{"compound": "gaseous [GaH3]2", "system": "name: gallium trihydride dimer", "method": "ωB97X-D3(BJ)", "zero-point energy [eV]": 1.200, "lowest harmonic wavenumber ν̃_min [cm⁻¹]": 210, "harmonic wavenumber of the highest-frequency mode [cm⁻¹]": 2061}
{"compound": "WSi2 (C11b) (211) twin boundary with Ti on W sites", "system": "substitutional at a W site 1.6 Å from the GB plane, one solute per 0.85 nm²", "method": "r2SCAN", "remark": "not checked against measurements", "E_seg vs. substitutional solute in bulk WSi2 (E_seg < 0: segregation favored) [eV]": -0.16}
{"compound": "clean (0001) facet of Ru", "system": "(cyclopentadienyl)tris(dimethylamido)hafnium adsorbed on a full inhibitor layer of benzenethiol (bound by PhSH → C6H5* + S* + ½ H2; 1.9 per nm²), simulation cell cross-section 1.57 nm²", "method": "r²SCAN+rVV10", "d_min(H_molecule–S_inhibitor) [Å]": 2.83, "z(Hf, precursor) − z(top heavy atom, undisturbed layer) [Å]": 3.7, "Q_Bader(adsorbate) [e]": 0.00}
{"compound": "1H-MoTe2 monolayer, free-standing, with one top-side Te point vacancy and one Ir atom", "method": "HSE06+rVV10 on r²SCAN+rVV10 geometries", "remark": "the same calculation in r2SCAN+rVV10 missed its lab check", "binding energy at the global-minimum site with respect to the free atom, positive if bound [eV]": 6.57, "energy of the transition state for crossing the sheet, with the free atom as zero [eV]": -3.28, "energy at the most stable site relative to an adatom on the pristine sheet [eV]": -3.20, "energy difference between the penetration transition state and an adatom on the pristine sheet, positive if the transition state is higher [eV]": 0.08}
{"compound": "oxidation of Si(GeH3)2(OH)-H (a cluster analogue of SiGe) at its Si-H bond by ethaneperoxoic acid in aqueous media", "system": "stepwise oxidative pathway, 1 M etchant, 3 added explicit waters", "method": "r²SCAN-D4/SMD//B3LYP-D4", "remark": "this method missed its lab check", "Gibbs free energy of association of the separated reactants into the reactant complex at 25 °C [kJ mol⁻¹]": 19.7, "ΔG‡(TS1) relative to separated reactants (Si–O formation + 2 H transfers, 25 °C) [kJ mol⁻¹]": 57.5, "free energy of intermediate 1 (adduct) at 25 °C with respect to the separated reactants [kJ mol⁻¹]": 52.7, "ΔG(TS2, 2 H transfers) vs. separated reactants at 25 °C [kJ mol⁻¹]": 57.1, "Gibbs free energy of the second intermediate (adduct) relative to the separated reactants at 25 °C [kJ mol⁻¹]": 34.1, "Gibbs energy of the third transition state relative to the separated reactants (H-O forms, Si-H breaks, O-O breaks and 3 H transfers, 25 °C) [kJ/mol]": 54.6}
{"compound": "(Mg, Ta)-codoped w-AlN with Mg on 4.17% and Ta on 2.08% of cation sites", "system": "0 GPa, one Al45Mg2TaN48 quasirandom supercell, spatially uniform +P to −P switching through P6_3/mmc", "method": "r2SCAN", "remark": "the same calculation in r2SCAN+rVV10 missed its lab check; real films switch at far lower fields", "forward-switching intrinsic Ec, from the steepest gradient of the energy–polarization path [MV/cm]": 28.1, "homogeneous-switching coercive field from the path's steepest slope, backward [MV/cm]": 28.6}
{"compound": "amorphous InGaZnO4 generated with a cooling rate of 3 K/ps", "system": "Ga atom (bonded to 5 O; to 4 O without the defect; 2.37 Å from the defect) at interstitial H (charge -1; as a hydroxyl; nearest metals Ga at 2.4 Å, In at 2.6 Å, Ga at 2.7 Å, Ga at 2.9 Å and Zn at 3.1 Å)", "method": "LAK on r²SCAN geometries", "remark": "such values missed their lab check; a learned potential made the glass; metals trap two of the electrons, and in HSE06 such forms are almost never as stable as charge +1", "⁷¹Ga C_Q [MHz]": -18.8}
{"compound": "amorphous InGaZnO_x (In/Ga/Zn molar ratio 4/2/3)", "system": "O atom (bonded to 1 In and 2 Ga; 3.50 Å from the defect) at an O vacancy holding two H (charge +2; as one H on metal and a hydroxyl; the missing O was bonded to 2 In and 2 Ga; nearest metals Ga at 1.8 Å, Ga at 2.2 Å, In at 2.4 Å, In at 2.5 Å and Zn at 3.5 Å)", "method": "r2SCAN", "remark": "not checked against measurements; a learned potential made the glass; without the cell's charged background, about 0.2 eV higher per unit of positive charge; with the core hole its sign may differ", "initial-state O 1s binding energy relative to the average for oxygen in the defect-free film [eV]": 0.27, "O 1s binding energy shift without final-state effects, relative to the same atom in the absence of the defect [eV]": 0.17}
{"compound": "gas-phase ion-pair process e + C2H6 → CH3⁺ + CH3⁻ + e", "system": "parent molecule: ethane", "method": "B2GP-PLYP-D3(BJ)//ωB97X-D3(BJ)", "remark": "not checked against measurements", "thermodynamic threshold energy at 0 K [eV]": 13.53}
{"compound": "F occupying the oxygen site in amorphous 4:1:1 In-Ga-Zn oxide", "system": "O site originally coordinated by Ga (2.07 Å) and three In (2.18, 2.19 and 2.20 Å)", "method": "DD-PBE0", "remark": "a learned potential made the glass; not checked against measurements; one site in one model", "transition level ε(+/−) measured down from the CBM [eV]": -1.45}
{"compound": "α-quartz SiO2(0001) surface bearing 9.7 geminal silanols per nm², with 3.5 OH per nm² then replaced by Cl", "system": "reaction OH(surface) + HCl(g) → Cl(surface) + H2O(g), 1.44 nm^2 surface supercell", "method": "HSE06//r²SCAN+rVV10", "remark": "not checked against measurements", "mean energy change of the reaction on going from zero to this coverage [eV]": 0.48, "average ΔE of reaction over the coverage range from 0.7 per nm² to the present coverage [eV]": 0.48}
{"compound": "solid Zr2(NMe2)8", "system": "molecular crystal, space group C2/c, 2 formula units per primitive cell, hypothetical packing copied from the Hf analogue", "method": "rev-vdW-DF2", "mean distance between bonded zirconium and nitrogen atoms [Å]": 2.182, "mean bridged Zr-Zr distance [Å]": 3.550, "closest intermolecular C···H contact [Å]": 2.88, "shortest intermolecular H···H distance [Å]": 2.35, "shortest intermolecular C···C distance [Å]": 3.52}
{"compound": "β-Si3N4", "system": "substitutional As on the N site (AsN), charge -1, spin 1/2, on the N site with 3 Si at a mean 1.74 Å, about C1 symmetry, nucleus: Si with 4 N at 1.72 to 1.80 Å and 1 Si at 2.44 Å, 2.44 Å from the atom with the most spin", "method": "HSE06", "remark": "this charge is never the stable one", "N↑ − N↓ in the atom's Voronoi cell [electrons]": 0.177, "local s-channel spin population (PAW-sphere projection) [electrons]": 0.005, "local p-channel spin population (PAW-sphere projection) [electrons]": 0.040, "Nd↑ − Nd↓ in the atom's PAW sphere [electrons]": 0.034}
{"compound": "single gas-phase pair of neutral Ar and Re atoms", "system": "unrestricted formalism, lowest electronic state obtained", "method": "scalar-relativistic r²SCAN", "net number of unpaired spins at a separation of 1.3 Å": 3, "net number of unpaired spins at a separation of 1.4 Å": 3, "net number of unpaired spins at a separation of 1.5 Å": 3, "net number of unpaired spins at a separation of 1.6 Å": 3, "net number of unpaired spins at a separation of 1.8 Å": 3, "net number of unpaired spins at a separation of 2 Å": 5}
{"compound": "zinc-blende InP", "system": "substitutional Sb on the In site (SbIn), charge state q = 0", "method": "HSE06", "remark": "from a small supercell, whose images affect the defect strongly; the force constants are rough", "longitudinal force constant ΦL(Sb–P) for the 4 P atoms nearest to Sb [eV/Å²]": 3.9}
{"compound": "Si2N2O", "space_group": "Cmc21", "system": "F on O's site next to a vacancy of N, charge -1, spin 1/2, about C1 symmetry, nucleus: Si with 1 O at 1.66 Å, 2 N at 1.78 to 1.81 Å and 1 Si at 2.52 Å, 3.01 Å from the atom with the most spin", "method": "HSE06", "remark": "the isotropic part lacks core polarization", "smallest-magnitude principal value of the ²⁹Si hyperfine tensor [MHz]": 7.93, "median-magnitude eigenvalue of A(²⁹Si) [MHz]": 34.7, "largest-magnitude principal value of the ²⁹Si hyperfine tensor [MHz]": 38.4}
{"compound": "BH2N(C(CH3)(NCH3))(CH3) adsorbed on Co(0001)", "method": "detailed balance with unit sticking on r²SCAN+rVV10//rev-vdW-DF2", "remark": "the same calculation in rev-vdW-DF2 missed its lab check on binding energies", "common logarithm of the desorption rate coefficient k_des in s⁻¹ at 200 °C": -8.8, "common logarithm of the desorption rate coefficient k_des in s⁻¹ at 300 °C": -3.8, "common logarithm of the desorption rate coefficient k_des in s⁻¹ at 400 °C": -0.3}
{"compound": "clean Si(001)-2×1 with one As atom at the nearest top-layer site of the same type, not bonded to the site", "system": "reaction Si2H6(g) → Si2H5* + H* (dissociative adsorption) at the two atoms of one dimer (bare Si and bare Si), periodic surface cell, 2.36 nm²", "method": "transition-state theory on rev-vdW-DF2//r²SCAN+rVV10", "remark": "r2SCAN+rVV10 missed its lab check on barriers", "lg(r/s⁻¹) per free surface site, gas → TS, 1 Torr, 400 °C": 3.1, "lg(r/s⁻¹) per free surface site, gas → TS, 1 Torr, 600 °C": 2.7, "lg(r/s⁻¹) per free surface site, gas → TS, 1 Torr, 800 °C": 2.5, "lg(r/s⁻¹) per free surface site, gas → TS, 1 Torr, 1000 °C": 2.4, "log10 of the rate coefficient in s⁻¹ for crossing the barrier out of the adsorbed state at 400 °C": 9.8, "log10 of the rate coefficient in s⁻¹ for crossing the barrier out of the adsorbed state at 600 °C": 10.2}
{"compound": "GaAs", "space_group": "F-43m", "system": "Al on Ga's site at the intrinsic stacking fault on (111), charge 0", "method": "PBEsol on rescaled r²SCAN geometries (VASP)", "remark": "not checked against measurements", "segregation energy at the site closest to the fault plane (negative = bound) [eV]": -0.013}
{"compound": "B3 AlAs", "system": "substitutional Ta on the Al site (TaAl)", "method": "HSE06", "PL FWHM (300 K, electron capture, initial charge +1) [eV]": 0.22}
{"compound": "MeSH adsorbed on 4H-SiC(0001), with one OH on each top Si atom", "system": "coverage 1.02 per nm², intact", "method": "RPBE-D3//r²SCAN+rVV10", "remark": "not checked against measurements; an idealized termination", "adsorbate binding energy Eb (more negative = stronger binding) [eV]": -0.27}
{"compound": "aqueous-phase scission of the indium–nitrogen bond in In(OH)2(H2O)-NHIn(OH)2(H2O) (a molecular model for InN) by HCl", "system": "3 more waters included explicitly, 1 mol dm⁻³ etchant with its components already associated, metal first takes up the new ligand", "method": "ωB97M-V/C-PCM//B3LYP-D4", "remark": "this method missed its lab check; the metal has fewer neighbors than in many solids, so may react far more easily than its film; the metal may hold too few waters; ωB97M-V's barriers on metals are below measured ones; forms with a further bridge, which can be much lower, were left out", "maximum Gibbs energy rise from the reactants or any minimum to a later transition state at 25 °C [kJ mol⁻¹]": 62.0, "per-bond log10 TST rate (rate in s⁻¹) for 1 M preassociated etchant at T = 25 °C": 1.9}
{"compound": "dissociation step Al(CH3CH(CH2)CH3)F2_ads → Al(CH3CH(CH2)CH3)F_ads + F_ads at the Al-terminated (110) facet of Al3Ta", "method": "RPBE//rev-vdW-DF2", "remark": "this method puts whole depositions too far uphill", "energy change of the surface reaction, each species adsorbed on its own [eV]": 0.66}
{"compound": "tetragonal CuAl2", "space_group": "I4/mcm", "system": "interstitial Cu (Cu_i)", "method": "RPBE + defect scattering theory", "remark": "not checked against measurements", "orientationally averaged specific residual resistivity (dilute limit) [μΩ cm per at.%]": 3.30}